First-principles data

r2SCAN-D4/SMD//B3LYP-D4 with no outer waters and a literature proton hydration energy gives the aqueous half-reaction [Co(C3H4N2)(H2O)5]³⁺ + e⁻ → [Co(C3H4N2)(H2O)5]²⁺ (ligand, in any protonation state: imidazole) (remark: the same calculation in ωB97M-V/SMD missed its lab check; the method's mean absolute error on like measurements is 0.26 V; a species may have a lower form) a standard reduction potential vs. SHE of 1.68 V.